Calculated properties

## lanthanum molybdenum oxide La₂MoO₅ (P4/m, tetragonal)
r²SCAN+U results
volume: 15.3 Å3/atom

## zirconium titanium arsenide ZrTiAs (I4/mmm, tetragonal)
r²SCAN results
D_calc: 6.69 g cm⁻³
E_hull (compound itself excluded from the hull): -86 meV/atom
E_coh: 5.50 eV per atom
DOS at the Fermi level: 0.46 per eV per atom

## La-Mg-Ag compound La₂Mg₅Ag₃ (Cmc2₁, orthorhombic)
r²SCAN+rVV10 results
bulk elastic modulus: 49 GPa

## manganese iron cobalt phosphide Mn₂FeCoP₂ (Pmc2₁, orthorhombic)
r²SCAN results
bulk elastic modulus: 154 GPa